Calculated properties

2H-tungsten disulfide | DFT-LDA | G$_{H}$ 55.19 GPa | VRH-averaged elastic modulus E 131.1 GPa | elastic stiffness c11 272.1 GPa | elastic stiffness c12 61.04 GPa | elastic stiffness c13 13.06 GPa; vs experiment: WS2 (P63/mmc): Young's modulus = 302.4 GPa (monolayer)
cubic lutetium dihydride, -3% biaxial strain in the (001) plane | r²SCAN | D$_{calc}$ 9.711 g cm⁻³ | average nearest-neighbor distance ⟨d$_{NN}$⟩ 2.144 Å | minimum distance from H to its nearest neighbors 2.144 Å | distance from hydrogen to the furthest atom in its first coordination sphere 2.144 Å | strain perpendicular to the (001) plane 2.701 %; vs experiment: unstrained LuH2 (fluorite, Fm-3m): density = 9.22 g/cm³